With LAK on r2SCAN geometries, we obtain for an O atom (bonded to 1 In and 2 Ga at 1.83 to 2.27 Å) in a-In–Ga–Zn–O with cation ratio In:Ga:Zn = 3:2:1 (pristine, quenched model 4) (remark: such values missed their lab check; a learned potential made the glass) a ¹⁷O NMR quadrupolar coupling parameter C_Q of -5.31 MHz.
With r2SCAN+rVV10//rev-vdW-DF2, we obtain for CCHCHCHC* on Al/Ir-terminated IrAl(110) precovered with 15.6 Al*/nm² (A = 1.02 nm²) (remark: the same calculation in rev-vdW-DF2 missed its lab check on clean surfaces) a formation energy referenced to gas-phase CH$_4$ and H$_2$ of 6.49 eV and a change in adsorption energy relative to the clean surface (positive = weaker binding) of 0.19 eV.